Q: What does rev-vdW-DF2 give for Li replacing Zn in Sc3ZnAl2 (P4/mmm, tetragonal) (1 in 4)?
A: The electronic DOS in a window of about ±0.4 eV centered on the Fermi energy is 0.628 states/eV per atom.

Q: What does r2SCAN-L give for FeRh2Se4 (P-1, triclinic)?
A: The calculated HOMO-LUMO gap is 0.000 eV.

Q: What does BEEF-vdW give for a neutral Hf vacancy (site 3 of 3) in Hf10Ge7 (P-31m, trigonal) (34-atom cell, Ge-rich) (remark: doubtful: it includes the strain energy of another functional's geometry)?
A: The defect formation enthalpy ΔHf is 1.72 eV.

Task: estimate the r2SCAN+SOC result for a neutral Ti vacancy (site 3 of 3) in Ti3VSi2Ge2 (Pmmm, orthorhombic) (32-atom cell).
Answer: electronic DOS in a window of about ±0.4 eV centered on the Fermi energy 0.609 states/eV per atom